We ran BEEF-vdW on rescaled rev-vdW-DF2 geometries on Rh in place of one Ru atom 2.3 Å below the Ru(10-11) surface (remark: the same calculation in rev-vdW-DF2 missed its lab check on pure metals) and found that its reaction energy ΔE for host + Rh(s) → Rh-substituted host + Ru(s) is 0.15 eV and its segregation energy ΔE_seg referenced to a like site 4.4 Å beneath the surface (negative values favour this site) is 0.16 eV.
When the Ge–H bond of Ge(GeH3)3–H, a germanium cluster model, cleaved by HF2⁻ with NH4⁺ in water (adduct-free direct pathway, 1 M etchant as a preformed complex, 3 added explicit waters) is calculated with ωB97M-V/C-PCM//B3LYP-D4 (remark: this method missed its lab check), the ΔG of the reactant complex vs. separated reactants (25 °C) is 40.9 kJ mol⁻¹, the activation free energy ΔG‡ for Ge–H scission with Ge–F bond formation and H transfer at 25 °C (referenced to infinitely separated reactants) is 147.2 kJ mol⁻¹ and the ΔG(separated reactants → product complex) at 25 °C is 28.3 kJ mol⁻¹.
We ran rev-vdW-DF2 on Al(dmap)(CH3)2 adsorbed on Al-terminated θ-CuAl2(001) precovered with 3.3 dmap per nm² (1.83 nm² cell, dmap: 1-dimethylamino-2-propoxide) (remark: this method missed its lab check on clean surfaces) and found that its Ead (negative = bound) is -0.57 eV.
We ran HSE06 ΔSCF on an Al atom (bonded to 4 O at 1.73 to 1.82 Å; 4.1 Å from the defect's centre; 4.6 Å into the amorphous Al2O3 from the interface at the Ga face (0001) of GaN) at interstitial H (charge -1; 3.3 Å into the amorphous Al2O3 from the interface at the Ga face (0001) of GaN) in a stack of Al2O3 on GaN(0001) (remark: atoms' shifts narrowly missed their lab check; one small model of the interface; the glass has partly ordered; includes a wider rearrangement of the stack; the frozen core made Al's shifts 12% off in test molecules) and found that its Al 2p binding energy shift relative to the average inside the defect-free amorphous Al2O3 is -0.19 eV.